According to r2SCAN shifted to the HSE06 gap, double perovskite strontium magnesium molybdenum oxide (#14) has a photon energy at which the direct absorption coefficient reaches 1 μm⁻¹ of 3.81 eV, a calculated optical absorption onset relative to Eg of 0.25 eV, a photon energy at which the direct absorption coefficient reaches 10 μm⁻¹ of 4.16 eV, a direct-transition absorption coefficient α(589 nm) of 0.00 per μm and a photovoltaic efficiency limit of a 0.5 μm film from direct optical transitions of 0.4 %.

At the r2SCAN+rVV10 shifted to the HSE06 gap level, C8H10CuN8O6 (P-1) shows a photon energy at which the direct absorption coefficient reaches 1 μm⁻¹ of 3.49 eV, a calculated optical absorption onset relative to Eg of 0.21 eV, a photon energy at which the direct absorption coefficient reaches 10 μm⁻¹ of 4.30 eV, a direct-transition absorption coefficient α(589 nm) of 0.00 per μm and a photovoltaic efficiency limit of a 0.5 μm film from direct optical transitions of 1.0 %.

According to r2SCAN+U shifted to the HSE06 gap, Ca2Fe(PO4)2·4H2O (#2) has a photon energy at which the direct absorption coefficient reaches 1 μm⁻¹ of 6.18 eV, a calculated optical absorption onset relative to Eg of 1.73 eV, a photon energy at which the direct absorption coefficient reaches 10 μm⁻¹ of 7.84 eV, a direct-transition absorption coefficient α(589 nm) of 0.00 per μm and a photovoltaic efficiency limit of a 0.5 μm film from direct optical transitions of 0.0 %.

At the r2SCAN shifted to the HSE06 gap level, CaMg(TeO3)2 (#15) shows a photon energy at which the direct absorption coefficient reaches 1 μm⁻¹ of 4.57 eV, a calculated optical absorption onset relative to Eg of 0.16 eV, a photon energy at which the direct absorption coefficient reaches 10 μm⁻¹ of 4.71 eV, a direct-transition absorption coefficient α(589 nm) of 0.00 per μm and a photovoltaic efficiency limit of a 0.5 μm film from direct optical transitions of 0.0 %.

According to r2SCAN+rVV10 shifted to the HSE06 gap, NaAgGeBr4 (Imma) has a photon energy at which the direct absorption coefficient reaches 1 μm⁻¹ of 3.36 eV, a calculated optical absorption onset relative to Eg of 0.20 eV, a photon energy at which the direct absorption coefficient reaches 10 μm⁻¹ of 3.80 eV, a direct-transition absorption coefficient α(589 nm) of 0.00 per μm and a photovoltaic efficiency limit of a 0.5 μm film from direct optical transitions of 1.8 %.

At the r2SCAN+rVV10 shifted to the HSE06 gap level, Rb2KGaCl6 (rubidium potassium gallium chloride) (#164) shows a photon energy at which the direct absorption coefficient reaches 1 μm⁻¹ of 5.07 eV, a calculated optical absorption onset relative to Eg of 0.29 eV, a photon energy at which the direct absorption coefficient reaches 10 μm⁻¹ of 5.82 eV, a direct-transition absorption coefficient α(589 nm) of 0.00 per μm and a photovoltaic efficiency limit of a 0.5 μm film from direct optical transitions of 0.0 %.

According to r2SCAN shifted to the HSE06 gap, La2WO6 (lanthanum tungsten oxide) (#19) has a photon energy at which the direct absorption coefficient reaches 1 μm⁻¹ of 4.88 eV, a calculated optical absorption onset relative to Eg of 0.03 eV, a photon energy at which the direct absorption coefficient reaches 10 μm⁻¹ of 5.29 eV, a direct-transition absorption coefficient α(589 nm) of 0.00 per μm and a photovoltaic efficiency limit of a 0.5 μm film from direct optical transitions of 0.0 %.

At the r2SCAN shifted to the HSE06 gap level, Ca2InNbO6 (P21/c) shows a photon energy at which the direct absorption coefficient reaches 1 μm⁻¹ of 5.35 eV, a calculated optical absorption onset relative to Eg of 0.27 eV, a photon energy at which the direct absorption coefficient reaches 10 μm⁻¹ of 5.47 eV, a direct-transition absorption coefficient α(589 nm) of 0.00 per μm and a photovoltaic efficiency limit of a 0.5 μm film from direct optical transitions of 0.0 %.

At the r2SCAN shifted to the HSE06 gap level, RbLiPuO3 (P21/m) shows a photon energy at which the direct absorption coefficient reaches 1 μm⁻¹ of 2.88 eV, a calculated optical absorption onset relative to Eg of 0.21 eV, a photon energy at which the direct absorption coefficient reaches 10 μm⁻¹ of 3.40 eV, a direct-transition absorption coefficient α(589 nm) of 0.00 per μm and a photovoltaic efficiency limit of a 0.5 μm film from direct optical transitions of 5.5 %.

At the r2SCAN shifted to the HSE06 gap level, NaErWMoO8 (I-4) (remark: 4f levels left out) shows a photon energy at which the direct absorption coefficient reaches 1 μm⁻¹ of 4.80 eV, a calculated optical absorption onset relative to Eg of 0.07 eV, a photon energy at which the direct absorption coefficient reaches 10 μm⁻¹ of 5.17 eV, a direct-transition absorption coefficient α(589 nm) of 0.00 per μm and a photovoltaic efficiency limit of a 0.5 μm film from direct optical transitions of 0.0 %.

According to r2SCAN shifted to the HSE06 gap, K2(N3)Br (#127) has a photon energy at which the direct absorption coefficient reaches 1 μm⁻¹ of 5.63 eV, a calculated optical absorption onset relative to Eg of 0.57 eV, a photon energy at which the direct absorption coefficient reaches 10 μm⁻¹ of 6.11 eV, a direct-transition absorption coefficient α(589 nm) of 0.00 per μm and a photovoltaic efficiency limit of a 0.5 μm film from direct optical transitions of 0.0 %.

At the r2SCAN shifted to the HSE06 gap level, henmilite Ca2Cu[B(OH)4]2(OH)4 (#2) shows a photon energy at which the direct absorption coefficient reaches 1 μm⁻¹ of 5.53 eV, a calculated optical absorption onset relative to Eg of 1.40 eV, a photon energy at which the direct absorption coefficient reaches 10 μm⁻¹ of 6.18 eV, a direct-transition absorption coefficient α(589 nm) of 0.00 per μm and a photovoltaic efficiency limit of a 0.5 μm film from direct optical transitions of 0.0 %.

According to r2SCAN shifted to the HSE06 gap, yttrium orthotantalate (#14) has a photon energy at which the direct absorption coefficient reaches 1 μm⁻¹ of 4.96 eV, a calculated optical absorption onset relative to Eg of 0.66 eV, a photon energy at which the direct absorption coefficient reaches 10 μm⁻¹ of 5.27 eV, a direct-transition absorption coefficient α(589 nm) of 0.00 per μm and a photovoltaic efficiency limit of a 0.5 μm film from direct optical transitions of 0.0 %.

At the r2SCAN shifted to the HSE06 gap level, RaGa(BO3)F2 (#176) shows a photon energy at which the direct absorption coefficient reaches 1 μm⁻¹ of 7.40 eV, a calculated optical absorption onset relative to Eg of 0.54 eV, a photon energy at which the direct absorption coefficient reaches 10 μm⁻¹ of 8.23 eV, a direct-transition absorption coefficient α(589 nm) of 0.00 per μm and a photovoltaic efficiency limit of a 0.5 μm film from direct optical transitions of 0.0 %.

According to r2SCAN+U shifted to the HSE06 gap, hexagonal caesium nickel fluoride has a photon energy at which the direct absorption coefficient reaches 1 μm⁻¹ of 6.36 eV, a calculated optical absorption onset relative to Eg of 0.18 eV, a photon energy at which the direct absorption coefficient reaches 10 μm⁻¹ of 7.84 eV, a direct-transition absorption coefficient α(589 nm) of 0.00 per μm and a photovoltaic efficiency limit of a 0.5 μm film from direct optical transitions of 0.0 %.

At the r2SCAN shifted to the HSE06 gap level, KPuF4 (potassium plutonium fluoride) (#123) shows a photon energy at which the direct absorption coefficient reaches 1 μm⁻¹ of 5.93 eV, a calculated optical absorption onset relative to Eg of 2.30 eV, a photon energy at which the direct absorption coefficient reaches 10 μm⁻¹ of 6.64 eV, a direct-transition absorption coefficient α(589 nm) of 0.00 per μm and a photovoltaic efficiency limit of a 0.5 μm film from direct optical transitions of 0.1 %.

According to r2SCAN+U shifted to the HSE06 gap, NiTeO4 (#74) has a photon energy at which the direct absorption coefficient reaches 1 μm⁻¹ of 3.82 eV, a calculated optical absorption onset relative to Eg of 1.00 eV, a photon energy at which the direct absorption coefficient reaches 10 μm⁻¹ of 4.65 eV, a direct-transition absorption coefficient α(589 nm) of 0.00 per μm and a photovoltaic efficiency limit of a 0.5 μm film from direct optical transitions of 0.9 %.

At the r2SCAN+rVV10 shifted to the HSE06 gap level, C16H16 (P21/c) shows a photon energy at which the direct absorption coefficient reaches 1 μm⁻¹ of 3.27 eV, a calculated optical absorption onset relative to Eg of 0.01 eV, a photon energy at which the direct absorption coefficient reaches 10 μm⁻¹ of 3.56 eV, a direct-transition absorption coefficient α(589 nm) of 0.00 per μm and a photovoltaic efficiency limit of a 0.5 μm film from direct optical transitions of 2.4 %.

At the r2SCAN+rVV10 shifted to the HSE06 gap level, Rb2CaI2Br2 (I4/mmm) shows a photon energy at which the direct absorption coefficient reaches 1 μm⁻¹ of 5.06 eV, a calculated optical absorption onset relative to Eg of 0.07 eV, a photon energy at which the direct absorption coefficient reaches 10 μm⁻¹ of 5.53 eV, a direct-transition absorption coefficient α(589 nm) of 0.00 per μm and a photovoltaic efficiency limit of a 0.5 μm film from direct optical transitions of 0.0 %.

At the r2SCAN shifted to the HSE06 gap level, Li2Cr2O7·2H2O (#15) shows a photon energy at which the direct absorption coefficient reaches 1 μm⁻¹ of 4.25 eV, a calculated optical absorption onset relative to Eg of 0.14 eV, a photon energy at which the direct absorption coefficient reaches 10 μm⁻¹ of 4.39 eV, a direct-transition absorption coefficient α(589 nm) of 0.00 per μm and a photovoltaic efficiency limit of a 0.5 μm film from direct optical transitions of 0.0 %.

According to r2SCAN+U shifted to the HSE06 gap, Mg30NiVO32 (magnesium nickel vanadium oxide) (#123) has a photon energy at which the direct absorption coefficient reaches 1 μm⁻¹ of 5.55 eV, a calculated optical absorption onset relative to Eg of 2.62 eV, a photon energy at which the direct absorption coefficient reaches 10 μm⁻¹ of 6.53 eV, a direct-transition absorption coefficient α(589 nm) of 0.00 per μm and a photovoltaic efficiency limit of a 0.5 μm film from direct optical transitions of 0.0 %.

According to r2SCAN shifted to the HSE06 gap, dipotassium dimolybdate (#2) has a photon energy at which the direct absorption coefficient reaches 1 μm⁻¹ of 4.88 eV, a calculated optical absorption onset relative to Eg of 0.01 eV, a photon energy at which the direct absorption coefficient reaches 10 μm⁻¹ of 5.21 eV, a direct-transition absorption coefficient α(589 nm) of 0.00 per μm and a photovoltaic efficiency limit of a 0.5 μm film from direct optical transitions of 0.0 %.

At the r2SCAN+rVV10 shifted to the HSE06 gap level, Tl2YNpCl8 (P2/m) shows a photon energy at which the direct absorption coefficient reaches 1 μm⁻¹ of 3.69 eV, a calculated optical absorption onset relative to Eg of 0.35 eV, a photon energy at which the direct absorption coefficient reaches 10 μm⁻¹ of 6.08 eV, a direct-transition absorption coefficient α(589 nm) of 0.00 per μm and a photovoltaic efficiency limit of a 0.5 μm film from direct optical transitions of 0.7 %.

At the r2SCAN+rVV10 shifted to the HSE06 gap level, P3BrCl14 (#87) shows a photon energy at which the direct absorption coefficient reaches 1 μm⁻¹ of 2.94 eV, a calculated optical absorption onset relative to Eg of 0.10 eV, a photon energy at which the direct absorption coefficient reaches 10 μm⁻¹ of 2.99 eV, a direct-transition absorption coefficient α(589 nm) of 0.00 per μm and a photovoltaic efficiency limit of a 0.5 μm film from direct optical transitions of 4.8 %.

According to r2SCAN+U shifted to the HSE06 gap, Rb2TlNi2F7 (rubidium thallium nickel fluoride) (#139) has a photon energy at which the direct absorption coefficient reaches 1 μm⁻¹ of 5.04 eV, a calculated optical absorption onset relative to Eg of 0.00 eV, a photon energy at which the direct absorption coefficient reaches 10 μm⁻¹ of 6.31 eV, a direct-transition absorption coefficient α(589 nm) of 0.00 per μm and a photovoltaic efficiency limit of a 0.5 μm film from direct optical transitions of 0.0 %.

At the r2SCAN+rVV10 shifted to the HSE06 gap level, K2CdSb(SH)S3 (#2) shows a photon energy at which the direct absorption coefficient reaches 1 μm⁻¹ of 3.74 eV, a calculated optical absorption onset relative to Eg of 0.12 eV, a photon energy at which the direct absorption coefficient reaches 10 μm⁻¹ of 3.91 eV, a direct-transition absorption coefficient α(589 nm) of 0.00 per μm and a photovoltaic efficiency limit of a 0.5 μm film from direct optical transitions of 0.5 %.

According to r2SCAN+rVV10 shifted to the HSE06 gap, SrB2H6 (#160) has a photon energy at which the direct absorption coefficient reaches 1 μm⁻¹ of 5.64 eV, a calculated optical absorption onset relative to Eg of 0.01 eV, a photon energy at which the direct absorption coefficient reaches 10 μm⁻¹ of 6.20 eV, a direct-transition absorption coefficient α(589 nm) of 0.00 per μm and a photovoltaic efficiency limit of a 0.5 μm film from direct optical transitions of 0.0 %.

At the r2SCAN shifted to the HSE06 gap+SOC level, Cs5AtBr4 (#71) shows a photon energy at which the direct absorption coefficient reaches 1 μm⁻¹ of 4.10 eV, a calculated optical absorption onset relative to Eg of 0.26 eV, a photon energy at which the direct absorption coefficient reaches 10 μm⁻¹ of 5.16 eV, a direct-transition absorption coefficient α(589 nm) of 0.00 per μm and a photovoltaic efficiency limit of a 0.5 μm film from direct optical transitions of 0.1 %.

According to r2SCAN+rVV10 shifted to the HSE06 gap, C11H13Cl2N3O8 (#4) has a photon energy at which the direct absorption coefficient reaches 1 μm⁻¹ of 3.76 eV, a calculated optical absorption onset relative to Eg of 0.12 eV, a photon energy at which the direct absorption coefficient reaches 10 μm⁻¹ of 4.27 eV, a direct-transition absorption coefficient α(589 nm) of 0.00 per μm and a photovoltaic efficiency limit of a 0.5 μm film from direct optical transitions of 0.3 %.

At the r2SCAN+rVV10 shifted to the HSE06 gap level, C15H16N4O4 (#20) shows a photon energy at which the direct absorption coefficient reaches 1 μm⁻¹ of 3.38 eV, a calculated optical absorption onset relative to Eg of 0.14 eV, a photon energy at which the direct absorption coefficient reaches 10 μm⁻¹ of 3.38 eV, a direct-transition absorption coefficient α(589 nm) of 0.00 per μm and a photovoltaic efficiency limit of a 0.5 μm film from direct optical transitions of 1.8 %.

At the r2SCAN shifted to the HSE06 gap level, Cs3BiV2O8 (P-3m1) shows a photon energy at which the direct absorption coefficient reaches 1 μm⁻¹ of 4.77 eV, a calculated optical absorption onset relative to Eg of 0.04 eV, a photon energy at which the direct absorption coefficient reaches 10 μm⁻¹ of 4.77 eV, a direct-transition absorption coefficient α(589 nm) of 0.00 per μm and a photovoltaic efficiency limit of a 0.5 μm film from direct optical transitions of 0.0 %.

At the r2SCAN+U shifted to the HSE06 gap level, manganese(II) bisulfate (#14) shows a photon energy at which the direct absorption coefficient reaches 1 μm⁻¹ of 6.75 eV, a calculated optical absorption onset relative to Eg of 0.39 eV, a photon energy at which the direct absorption coefficient reaches 10 μm⁻¹ of 8.15 eV, a direct-transition absorption coefficient α(589 nm) of 0.00 per μm and a photovoltaic efficiency limit of a 0.5 μm film from direct optical transitions of 0.0 %.